1. substitutional P at the Σ5(310)[001] symmetric tilt grain boundary in fcc Cu, boundary area 0.20 nm² per phosphorus atom, laterally clamped tension normal to the boundary at 0 K, bicrystal with 40 sites, least width 3.6 Å, boundary spacing 12 Å, clean bicrystal length as gauge length, tension counted positive: PBEsol axial stress at an applied strain of 0% 1.1 GPa, axial stress at an applied strain of 3% 6.5 GPa, axial stress at an applied strain of 6% 10.7 GPa, axial stress at an applied strain of 9% 13.5 GPa, axial stress at an applied strain of 10.5% 13.7 GPa, axial stress at an applied strain of 11.25% 11.2 GPa